{"formula": "diamond cubic Si", "sg": "Fd-3m", "case": "Pt on Si's site next to interstitial O, charge -1, spin 1/2, about Cs symmetry, nucleus: Si with 4 Si at 2.35 to 2.37 Å, 3.81 Å from the atom with the most spin, mean of 2 alike", "xc": "r2SCAN on HSE06 geometries", "remark": "sensitive to the k-mesh; rough, as it's sensitive to the k-mesh; the isotropic part lacks core polarization", "²⁹Si isotropic hyperfine coupling constant [MHz]": -32.3, "²⁹Si dipolar hyperfine coupling T (A∥ = a_iso + 2T) [MHz]": -3.17}
{"formula": "4H-SiC", "case": "oxygen–vacancy defect pair (O_{C}–V_{C}), 4H polytype, charge +1, spin 1/2, on the hexagonal site of C and the quasi-cubic site of C, about Cs symmetry, nucleus: Si with 4 C at 1.88 to 1.93 Å, 3.12 Å from the atom with the most spin, mean of 2 alike", "xc": "HSE06", "remark": "rough, as it's sensitive to the k-mesh; the isotropic part lacks core polarization", "²⁹Si isotropic hyperfine coupling constant [MHz]": -6.51, "²⁹Si dipolar hyperfine coupling T (A∥ = a_iso + 2T) [MHz]": -1.03}
{"formula": "α-quartz SiO2", "sg": "P3221, #154", "case": "carbon–tin defect pair (C_{Si}–Sn_{Si}), charge +1, spin 1/2, about C1 symmetry, nucleus: Si with 4 O at 1.61 to 1.62 Å, 4.16 Å from the atom with the most spin", "xc": "DD-PBE0 on HSE06 geometries", "remark": "the isotropic part lacks core polarization", "²⁹Si isotropic hyperfine coupling constant [MHz]": -0.88, "²⁹Si dipolar hyperfine coupling T (A∥ = a_iso + 2T) [MHz]": -0.34}
{"formula": "zinc-blende SiGe", "case": "vacancy–hydrogen defect pair (V_{Si}–H_{i}), an ordered alloy, charge 0, spin 1/2, about Cs symmetry, nucleus: Si with 4 Ge at 2.39 to 2.42 Å, 5.96 Å from the atom with the most spin, mean of 2 alike", "xc": "HSE06", "remark": "the isotropic part lacks core polarization", "²⁹Si isotropic hyperfine coupling constant [MHz]": -16.7, "²⁹Si dipolar hyperfine coupling T (A∥ = a_iso + 2T) [MHz]": -3.67}
{"formula": "β-Si3N4", "case": "interstitial carbon atom, charge +1, spin 1/2, about C1 symmetry, nucleus: Si with 3 N at 1.71 to 1.74 Å and 1 C at 1.82 Å, 1.82 Å from the atom with the most spin", "xc": "HSE06", "remark": "the isotropic part lacks core polarization", "²⁹Si isotropic hyperfine coupling constant [MHz]": 42.8, "²⁹Si dipolar hyperfine coupling T (A∥ = a_iso + 2T) [MHz]": 2.40}